DFT results

Crystal & Case & Method & Remark & Distance from Ti to its nearest neighbor [Å] \\
\hline
Ti interstitial defect in hydrogenated amorphous silicon nitride with excess Si (SiN:H, 13 at.% H) & charge state +4, averaged over the lowest-energy site in each cell & r²SCAN & this method missed its lab check; the glass is a bond-switching model; charge or spin leaves the guest in some cells; an electronic state is unsure; the guest binds to a flaw of the glass in some cells & 1.79 \\
excess Ti atom dissolved in fluorosilicate glass (SiOF) at 7% F & charge state +2, averaged over the lowest-energy site in each cell & r²SCAN & this method missed its lab check; the glass is a bond-switching model & 2.18 \\